{"compound": "HfTiO4", "space_group": "Cm, monoclinic", "system": "+2% biaxial strain in the (010) plane", "method": "r2SCAN meta-GGA", "unit-cell parameter a [Å]": 12.99, "b [Å]": 3.804, "lattice parameter c [Å]": 6.882, "mass per unit volume [g/cc]": 5.936, "average nearest-neighbour interatomic distance [Å]": 1.912, "smallest first-neighbour distance of oxygen [Å]": 1.747, "measured": "unstrained HfTiO4 (Pbcn): density 7.21 g/cm³"}
{"compound": "Mn2PCl", "space_group": "R-3m, rhombohedral", "method": "r2SCAN meta-GGA", "remark": "not the ground state; doubtful: it includes the strain energy of another functional's geometry", "ΔEf [eV per atom]": -0.5}
{"compound": "WSiC2", "space_group": "R3m, rhombohedral", "method": "PET-OMAD-S (machine-learned potential)", "ΔEf [eV per atom]": 0.3}
{"compound": "TiTa", "space_group": "Cmmm, orthorhombic", "method": "GGA-PBEsol", "remark": "doubtful: it includes the strain energy of another functional's geometry", "ΔEf [eV per atom]": 0.1}
{"compound": "Mo3Cr3Pb2", "space_group": "R32, rhombohedral", "method": "PET-OMat-S (machine-learned potential)", "bulk modulus B [GPa]": 117}
{"compound": "MoP", "space_group": "P63/mmc", "method": "GGA-PBE", "mean density of states in a window of roughly ±0.2 eV centred on EF [states/eV per atom]": 0.446}
{"compound": "MgSiO3 ilmenite", "system": "-3% biaxial strain in the (0001) plane", "method": "mBJ", "theoretical minimum direct energy gap [eV]": 8.257, "measured": "unstrained MgSiO3 (enstatite, Pbca): band gap 8.8 eV (300 K, normal-incidence specular reflectance)"}
{"compound": "InGa2AlS6", "space_group": "Cm, monoclinic", "method": "rSCAN", "remark": "doubtful: it includes the strain energy of another functional's geometry", "ΔEf [eV per atom]": -0.8}
{"compound": "corundum-type In2O3", "space_group": "R-3c", "system": "+2% biaxial strain in the (0001) plane", "method": "GGA-PBE", "out-of-plane strain ε⊥ for the (0001) orientation [%]": -1.925}
{"compound": "BiCuCoSn", "space_group": "P3m1, trigonal", "method": "r2SCAN meta-GGA", "theoretical bandgap energy [eV]": 0.0}
{"compound": "Lu3Sc5Se", "space_group": "P-62m, hexagonal", "system": "on the lattice of Lu3Sc5Te", "method": "r2SCAN meta-GGA", "average nearest-neighbour interatomic distance [Å]": 3.061, "⟨dNN⟩ (Se site, 11-fold coordination) [Å]": 3.162}
{"compound": "BP", "space_group": "Fm-3m", "method": "DFT-LDA", "remark": "doubtful: it includes the strain energy of another functional's geometry", "energy relative to wurtzite [meV per atom]": 1031}
{"compound": "TbAg2Ga", "space_group": "Fm-3m, cubic", "method": "PET-OMat-S (machine-learned potential)", "bulk modulus B [GPa]": 75}
{"compound": "In2GaSbAs2", "space_group": "P3m1", "method": "GGA-PBE", "modulus of rigidity (Hill average) [GPa]": 24.88, "Young's modulus E in the Hill approximation [GPa]": 63.27, "elastic stiffness coefficient c11 [GPa]": 81.96, "elastic stiffness coefficient c12 [GPa]": 30.28, "elastic stiffness coefficient c13 [GPa]": 24.49, "elastic stiffness coefficient c33 [GPa]": 92.91}
{"compound": "TaNbW2S8", "space_group": "P1, triclinic", "system": "-3% biaxial strain in the (100) plane", "method": "GFN1-xTB (tight binding)", "remark": "doubtful: the average over energy may be far from the value at the Fermi level itself, and can even change the other way", "mean density of states in a window of roughly ±0.4 eV centred on EF [states/eV per atom]": 0.567}
{"compound": "AgPd3Zn4", "space_group": "R-3m, rhombohedral", "system": "at 4 GPa", "method": "GGA-PBE", "mean density of states in a window of roughly ±0.2 eV centred on EF [states/eV per atom]": 0.365}